According to PBEsol, Cu1 Ru5 (space group No. 189) has a volume of 13.0 Å³/atom.
At the HSE06 level, Cu2 Lu2 S3 Se3 Sr2 (space group No. 8) shows a highest zone-centre vibration of the computed cell of 280.6 cm⁻¹ and an energy of mixing from SrLuCuSe3 and SrLuCuS3 in the Cmcm structure of 3.490 meV/atom.
According to PET-OMat-S (machine-learned potential), Cd1 La2 O2 (space group No. 139) has an elastic constant C44 of 21.39 GPa, a Poisson's ratio (Hill average) of 0.258, a longitudinal speed of sound in a polycrystal of 3.721 km/s, a transverse speed of sound in a polycrystal of 2.125 km/s and an elastic Debye temperature of 247.0 K.
According to HISS, LaLuS2 (space group P4/mmm) has a bulk modulus of 98 GPa.
At the r2SCAN level, ilmenite-type ZnTiO3 (space group No. 148) (under biaxial strain of +2.4% in the (0001) plane) shows an energy relative to the unstrained cell of 15.39 meV/atom and a mean in-plane stress, positive in tension of 9.778 GPa.
At the LDA level, I1 O4 Y3 (space group No. 123) shows a volume of 16.9 Å³/atom.
According to PET-OMAD-S (machine-learned potential), B1 S3 Y1 (space group No. 12) has a lowest optical phonon at the zone centre (negative if imaginary) of 108.0 cm⁻¹.
At the LDA level, Cd1 Sb4 Si2 Zn1 (space group No. 82) shows a hole mass (harmonic mean over directions) of 0.095 m_e.
At the LDA level, La2RuSe (space group P4/mmm) shows a density of states within about 0.2 eV of the Fermi level of 0.522 states/eV per atom.
According to r2SCAN, Ba1 I6 K2 Sr1 (space group No. 146) (under biaxial strain of -0.5% in the (0001) plane) (remark: without LO-TO splitting) has a highest zone-center phonon frequency of 119 cm-1.
According to LDA, N4 Nb4 O3 S1 (space group No. 1) has a volume of 11.2 Å³/atom.
At the LDA level, Ca1 Cu2 Pt1 (space group No. 160) shows a volume of 17.9 Å³/atom.
At the PBEsol level, Sc2 Se1 Si1 (space group No. 123) shows a resistivity from phonons at 300 K (in the basal plane) of 18.66 μΩ cm, a resistivity from phonons at 300 K (along c) of 15.79 μΩ cm, an electron-phonon coupling constant λ of 0.161 and an electrons' mean free path at 300 K of 16.82 nm.
At the r2SCAN level, Ge1 Mg4 Se5 (space group No. 87) shows a volume of 21.0 Å³/atom.
According to PET-OMAD-S (machine-learned potential), Nb1 S1 (space group No. 187) has a shear modulus (Hill average) of 77.42 GPa, a Young's modulus (Hill average) of 201.8 GPa, an elastic constant C11 of 231.7 GPa, an elastic constant C12 of 122.8 GPa, an elastic constant C13 of 137.3 GPa and an elastic constant C33 of 301.2 GPa.
At the r2SCAN level, Al1 B3 Ga1 N5 (space group No. 160) shows a formation energy of -0.86 eV/atom.